According to vdW-DF, Ag₃Zn(111) (Pm3̄m, #221) (9.2 Å film) has a work function φ of 4.30 eV.
According to PBEsol, the (010) surface of W3GeSi5 (Fmm2) (20.5 Å film) has a work function φ of 4.42 eV.
At the PBEsol level, a Cu substitutional on Fe (Cu_Fe) in a sheet of iron thiogallate (1 in 4) shows a work function φ of 4.40 eV.
According to PBE+D3(BJ), a Bi substitutional on Zn (Bi_Zn) in a sheet of ZIS (under +1.2% of biaxial strain in its plane, 1 in 4) (remark: doubtful) has a work function φ of 3.85 eV.
According to PBE, Cu3Au-type Pd₃Sn(111) (7.0 Å film) has a work function φ of 4.69 eV.
At the PBE+rVV10L level, W₃Mo₂(110) (C2/m, #12) (4.2 Å film) shows a work function φ of 4.36 eV.
According to PBEsol, L10 PdPt(101) (9.0 Å film) has a work function φ of 5.60 eV.
At the rev-vdW-DF2 level, a 2D form of PtTe (R3̄m, #166) (4 layers) shows a work function φ of 4.78 eV.